DFT results

Within MACE-MPA-0 (machine-learned potential), Mg3Sc (space group Imm2) is found to have a mean atomic volume of 23.4 A^3/atom. Within WC, a (110) slab of Na₂CdPb (space group F-43m) (10.6 Å slab) is found to have a work function of 2.61 eV. The Nb_Zr defect in HfZrTiSe₆ (space group P3m1) (1 of 4 replaced) was studied in PBE+D3(BJ), where its electronic density of states near the Fermi level (within about 0.4 eV) equals 0.267 states/eV per atom. Cd substituting for Fe in Sr3Fe2O5Br2 (space group I4/mmm) (1 in 4) was studied in HSE06 (remark: not the ground state), where its net spin magnetic moment per cell equals 14 μ_B and its largest on-site spin moment equals 3.921 μ_B. The (110) surface of YScN2 (space group P4/mmm) (9.4 Å film) was studied in PW91 (remark: doubtful: it includes the strain energy of another functional's geometry), where its surface energy equals 0.86 J/m2. A two-dimensional (2D) nanosheet of TaWSe₄ (space group Cm) (1-layer slab) was studied in r2SCAN+rVV10, where its electronic density of states near the Fermi level (within about 0.2 eV) equals 0.500 states/eV per atom. The (010) surface of Nb2O5 (space group Pmmn) (19.3 Å film) was studied in PBEsol, where its nearest-neighbor distance averaged over all atoms equals 1.844 Å, its z_max − z_min of the slab's atomic positions equals 17.34 Å and its closest atom–atom distance equals 1.760 Å. The Va_O× defect (site 4 of 4) in GeSi₃O₈ (space group C2) (pure-element reservoirs, 24-atom supercell) was studied in PBE+D3 (remark: doubtful: it includes the strain energy of another functional's geometry), where its defect formation enthalpy ΔH_f equals 4.98 eV.